Fe2CrV (110) surface (F-43m, no. 216), 6.0-Å-thick slab
functional: PBEsol
remark: doubtful
surface formation energy: 3.06 J/m^2